Calculated properties

With PBEsol on HSE06 geometries, we obtain for the point defect Os_{Al} in aluminum nitride (charge +3, spin 1, about C3v symmetry, nucleus: Os with 4 N at 1.86 to 1.90 Å, part of the defect and with the most spin) (remark: transition-metal guests' couplings missed their lab check; the orbital term is left out, and may be large; the isotropic part lacks core polarization) a ¹⁸⁹Os anisotropic hyperfine parameter b (A∥ = a + 2b) of 14.2 MHz.
Calculations on the point defect Os_{Ti} in tetragonal strontium titanate (I4/mcm) (charge -1, spin 1/2, about C4h symmetry, nucleus: Os with 6 O at 1.99 to 2.02 Å, part of the defect and with the most spin) with DFT-HSE06 (remark: transition-metal guests' couplings missed their lab check; some of the distortion may be the host's own; the orbital term is left out, and may be large; the isotropic part lacks core polarization; in a test radical the isotropic part was over 25% off the all-electron value) yield a ¹⁸⁹Os anisotropic hyperfine parameter b (A∥ = a + 2b) of -74.4 MHz.
With r2SCAN on HSE06 geometries, we obtain for the point defect Os_{In} in c-indium oxide (charge +3, spin 1, on the In site with 6 O at a mean 2.19 Å, about C2 symmetry, nucleus: Os with 6 O at 1.85 to 2.08 Å, part of the defect and with the most spin) (remark: transition-metal guests' couplings missed their lab check; the orbital term is left out, and may be large; the isotropic part lacks core polarization; in a test radical the isotropic part was over 25% off the all-electron value) a ¹⁸⁹Os anisotropic hyperfine parameter b (A∥ = a + 2b) of 23.4 MHz.